Formula & Symmetry & System & Method & Result \\
\hline
In$_4$AuSb$_5$ & Cm & cell parameters taken from In$_4$GaSb$_5$ & LDA & density of states within about 0.2 eV of the Fermi energy 0.373 states/eV per atom \\
Sn4Ge3 & C2/m & - & PBE & density of states within about 0.2 eV of the Fermi energy 0.477 states/eV per atom \\
CoRh2 & Fm-3m & - & optB86b-vdW & density of states within about 0.2 eV of the Fermi energy 1.896 states/eV per atom; mean carrier speed at the Fermi energy 2.089 10⁵ m/s; electron spin polarization in an energy window around E$_F$ -1.54 %; maximum site-projected spin moment 1.778 μB \\
RhIrO4 & Cmmm & -0.8% uniaxial strain along [001] & LDA & density of states within about 0.2 eV of the Fermi energy 0.503 states/eV per atom \\